Computed values

At the DFT-PBEsol level, the (11-20) surface of ordered In0.5Al0.5P0.5Sb0.5 (space group P3m1) (slab thickness = 6.3 Å) shows a CBM depth below vacuum of 4.5 eV. According to rMS-RPBEl, the (0 1 0) surface of Cs2PbSbH (space group P21/m) (slab thickness = 7.0 Å) has a CBM depth below vacuum of 1.9 eV.